{"formula": "Cd2HgS3", "sg": "Imm2", "case": "-2.25% biaxial strain in the (001) plane", "xc": "PBEsol", "longest distance from Cd to its first shell of neighbours [Å]": 2.514, "strain normal to the (001) plane [%]": 3.300}
{"formula": "Cd2 Pb8 S5 Te5", "sg": "Cm, #8", "case": "[100] axis strained uniaxially by -2%", "xc": "PBE", "longest distance from Cd to its first shell of neighbours [Å]": 2.931, "mean transverse strain [%]": 0.320}